Computed values

Formula  Case  Functional  Remark  Result
gaseous WF6  at 10 Pa with 100 Pa N2 as the bath gas  unimolecular rate theory on ωB97M(2)//PBE0-D3(BJ)  the same calculation in ωB97M-V missed its lab check on main-group rates  log10 of an upper bound on the total one-step unimolecular decomposition rate in s⁻¹ (100 °C) -49.3; log10 of an upper bound on the total one-step unimolecular decomposition rate in s⁻¹ (200 °C) -34.9; log10 of an upper bound on the total one-step unimolecular decomposition rate in s⁻¹ (300 °C) -25.5; log10 of an upper bound on the total one-step unimolecular decomposition rate in s⁻¹ (400 °C) -18.9
gaseous CHCOH  at 10 Pa with 100 Pa N2 as the bath gas  unimolecular rate theory on ωB97M(2)//PBE0-D3(BJ)  the same calculation in ωB97M-V missed its lab check on main-group rates; faster routes may be missing  log10 of an upper bound on the total one-step unimolecular decomposition rate in s⁻¹ (100 °C) -28.0; log10 of an upper bound on the total one-step unimolecular decomposition rate in s⁻¹ (200 °C) -19.4; log10 of an upper bound on the total one-step unimolecular decomposition rate in s⁻¹ (300 °C) -13.9; log10 of an upper bound on the total one-step unimolecular decomposition rate in s⁻¹ (400 °C) -10.0
gaseous BH2OC(CF3)(CHC(CF3)(O))  at 10 Pa with 100 Pa N2 as the bath gas  unimolecular rate theory on ωB97M(2)//PBE0-D3(BJ)  the same calculation in ωB97M-V missed its lab check on main-group rates; faster routes may be missing  log10 of an upper bound on the total one-step unimolecular decomposition rate in s⁻¹ (100 °C) -10.7; log10 of an upper bound on the total one-step unimolecular decomposition rate in s⁻¹ (200 °C) -5.1; log10 of an upper bound on the total one-step unimolecular decomposition rate in s⁻¹ (300 °C) -1.3; log10 of an upper bound on the total one-step unimolecular decomposition rate in s⁻¹ (400 °C) 1.3; temperature at which an upper bound on the total one-step unimolecular decomposition rate reaches 0.01 s⁻¹ 280 °C
gaseous MoO3  at 10 Pa with 100 Pa N2 as the bath gas  unimolecular rate theory on CCSD(T)//PBE0-D3(BJ)  the same calculation in ωB97M-V missed its lab check on main-group rates; a large T1 diagnostic  log10 of an upper bound on the total one-step unimolecular decomposition rate in s⁻¹ (100 °C) -65.6; log10 of an upper bound on the total one-step unimolecular decomposition rate in s⁻¹ (200 °C) -49.0; log10 of an upper bound on the total one-step unimolecular decomposition rate in s⁻¹ (300 °C) -38.2; log10 of an upper bound on the total one-step unimolecular decomposition rate in s⁻¹ (400 °C) -30.7